{"formula": "LiCeZn7Co15S32", "sg": "R3m", "xc": "r²SCAN", "average volume per atom [Å3/atom]": 16.2}
{"formula": "KAg3GaTa3O12", "sg": "R-3", "case": "neutral O vacancy, O-rich", "xc": "r²SCAN", "E_form [eV]": 1.19}
{"formula": "Ca6FeCr5O24", "sg": "I-4m2", "xc": "r2SCAN+U", "formation enthalpy [eV per atom]": -2.32}
{"formula": "Ag12Cd6MoSe12SiSn4Te12", "sg": "C2", "xc": "r2SCAN+rVV10", "remark": "the magnetic order is undecided", "magnetic moment [μ_B/atom]": 0.04}
{"formula": "Fe2Ir2Mg (001) surface", "sg": "P4/nmm", "case": "sites: 1", "xc": "RPA, on RPBE's structures", "E_ads(H) from the RPA [eV]": -0.07}
{"formula": "As2O7W", "sg": "P2_13", "xc": "r2SCAN+U", "first-step weight loss due to O2 release [%]": 3.6}
{"formula": "As2PaY", "sg": "P4/nmm", "xc": "r²SCAN", "remark": "the magnetic order is undecided", "magnetic moment [μ_B/atom]": 0.00}
{"formula": "O6PbSbTl (0001) surface", "sg": "P312", "xc": "r²SCAN", "ionization potential (IP) [eV]": 7.82}
{"formula": "Ca9O12Y2", "sg": "C2/m", "xc": "HSE06", "calculated smallest direct gap [eV]": 5.28, "mass density [g cm⁻³]": 3.65, "signed distance to the hull of all other phases (positive above) [meV atom⁻¹]": 46}
{"formula": "YCuTh2O5Se", "sg": "P4/nmm", "xc": "HSE06", "calculated band gap [eV]": 2.53}
{"formula": "Ba4CuTi3O12", "sg": "C2/m", "xc": "r2SCAN+U", "bulk modulus [GPa]": 137}
{"formula": "Mg5Ag9", "sg": "Cm", "case": "(010) surface", "xc": "LDA", "specific surface energy [J m⁻²]": 1.21}
{"formula": "CaCdN4Si2", "sg": "I-4", "xc": "HSE06", "average volume per atom [Å3/atom]": 11.9}
{"formula": "AgMnS2 (101) surface", "sg": "I-42d", "case": "alternative termination", "xc": "r²SCAN", "specific surface energy [J m⁻²]": 0.50}
{"formula": "Zn3Au2O6", "sg": "Cccm", "xc": "r²SCAN", "bulk modulus [GPa]": 103}
{"formula": "AuCa3I5", "sg": "P-3m1", "xc": "r2SCAN+rVV10", "magnetic moment [μ_B/atom]": 0.00}